DFT results

gas-phase dissociation TeEtF⁺ → TeF + C2H5⁺
functional: ωB97M-V//ωB97X-D3(BJ)
remark: not checked against measurements
dissociation energy at 0 K: 1.88 eV

the gas-phase dissociation HfF4(OMe2)⁻ → HfF3(OMe2)⁻ + F
functional: ωB97M-V//ωB97X-D3(BJ)
remark: not checked against measurements; the ion is at best metastable; a dipole-bound anion wouldn't show in this basis
dissociation energy at 0 K: 6.10 eV

fragmentation of gaseous SiF2(SH)⁺ to SiF(SH)⁺ and a neutral F atom
functional: ωB97M-V//ωB97X-D3(BJ)
remark: not checked against measurements
dissociation energy at 0 K: 6.08 eV

the gas-phase dissociation SiCl3(acac)⁺ (in loosely held pieces) → SiCl3⁺ + acac, acac: acetylacetonato
functional: ωB97M-V//ωB97X-D3(BJ)
remark: not checked against measurements
dissociation energy at 0 K: 3.18 eV

gas-phase reaction RuH⁻ → Ru⁻ + H
functional: ωB97M-V//ωB97X-D3(BJ)
remark: not checked against measurements; spin-contaminated; an atom's spin-orbit lowering may be too small
dissociation energy at 0 K: 2.45 eV

removal of one neutral bromine atom from gaseous MoClBr4⁻ to leave MoClBr3⁻
functional: ωB97M-V//ωB97X-D3(BJ)
remark: not checked against measurements; unsure, as CCSD(T) disagrees
dissociation energy at 0 K: 2.38 eV

removal of one neutral hydrogen atom from gaseous TaHF⁻ to leave TaF⁻
functional: ωB97M-V//ωB97X-D3(BJ)
remark: not checked against measurements
dissociation energy at 0 K: 3.31 eV

gas-phase dissociation HfCp(OMe)2⁺ → HfCp(OMe)⁺ + OCH3
functional: ωB97M-V//ωB97X-D3(BJ)
remark: not checked against measurements
dissociation energy at 0 K: 5.28 eV

gas-phase dissociation InH3(SMe2)⁻ (in loosely held pieces) → InH2(SMe2)⁻ + H
functional: ωB97M-V//ωB97X-D3(BJ)
remark: not checked against measurements
dissociation energy at 0 K: 2.33 eV

gas-phase dissociation CuCp(OH2)⁺ (rearranged) → Cu(OH2)⁺ + Cp
functional: ωB97M-V//ωB97X-D3(BJ)
remark: not checked against measurements
dissociation energy at 0 K: 2.32 eV

gas-phase dissociation Ni(CO)3(SMe2)⁺ → Ni(CO)2(SMe2) + CO⁺
functional: ωB97M-V//ωB97X-D3(BJ)
remark: not checked against measurements; the double hybrid and the other functionals disagree
dissociation energy at 0 K: 8.36 eV

the gas-phase dissociation RuO(OH)⁺ → Ru(OH) + O⁺
functional: ωB97M-V//ωB97X-D3(BJ)
remark: not checked against measurements
dissociation energy at 0 K: 10.48 eV

the gas-phase dissociation SeO2F⁻ → SeOF⁻ + O
functional: ωB97M-V//ωB97X-D3(BJ)
remark: not checked against measurements
dissociation energy at 0 K: 5.01 eV

gas-phase dissociation InMe2Ph⁺ → InMePh⁺ + CH3
functional: ωB97M-V//ωB97X-D3(BJ)
remark: not checked against measurements
dissociation energy at 0 K: 0.48 eV

loss of Cl⁺ from gas-phase SiH3Cl⁺ leaving neutral SiH3
functional: ωB97M-V//ωB97X-D3(BJ)
remark: not checked against measurements
dissociation energy at 0 K: 6.49 eV

gas-phase dissociation CH2Ph⁺ → Ph + CH2⁺, parent molecule: benzyl radical
functional: ωB97M-V//ωB97X-D3(BJ)
remark: not checked against measurements
dissociation energy at 0 K: 8.41 eV

breakup of the free negative ion OBr2⁻ into BrO and Br⁻ fragments
functional: ωB97M-V//ωB97X-D3(BJ)
remark: not checked against measurements
dissociation energy at 0 K: 0.46 eV

gas-phase dissociation CH2C≡CH⁻ → CH2C + CH⁻, parent molecule: propargyl radical
functional: ωB97M-V//ωB97X-D3(BJ)
remark: not checked against measurements
dissociation energy at 0 K: 6.31 eV

the gas-phase dissociation RuH2(CO)4⁺ (rearranged) → RuH2(CO)3 + CO⁺
functional: ωB97M-V//ωB97X-D3(BJ)
remark: not checked against measurements
dissociation energy at 0 K: 7.72 eV

gas-phase dissociation MoCpCl(CO)⁻ → MoCl(CO)⁻ + Cp
functional: ωB97M-V//ωB97X-D3(BJ)
remark: not checked against measurements
dissociation energy at 0 K: 3.94 eV

unimolecular decomposition SeH(SH)⁻ → SH + SeH⁻ in vacuum
functional: ωB97M-V//ωB97X-D3(BJ)
remark: not checked against measurements
dissociation energy at 0 K: 1.14 eV

gas-phase dissociation FNO2⁺ (in loosely held pieces) → FNO + O⁺
functional: ωB97M-V//ωB97X-D3(BJ)
remark: not checked against measurements; unsure, as CCSD(T) disagrees
dissociation energy at 0 K: 4.72 eV

gas-phase dissociation InMe2(NMe2)⁺ → InMe2 + NMe2⁺
functional: ωB97M-V//ωB97X-D3(BJ)
remark: not checked against measurements; a ground state's spin is unsure; the ion is taken intact, though it has a lower isomer
dissociation energy at 0 K: 4.56 eV

the gas-phase dissociation PO2⁻ → PO⁻ + O
functional: ωB97M-V//ωB97X-D3(BJ)
remark: not checked against measurements
dissociation energy at 0 K: 7.49 eV